PW91 gives monoclinic SnCO$_{4}$ (C2) (remark: doubtful: it includes the strain energy of another functional's geometry) a formation energy of -1.2 eV per atom.
PET-OMat-S (machine-learned potential) predicts that orthorhombic Hf$_{2}$Ag (Cmcm) has a formation energy of 0.1 eV per atom.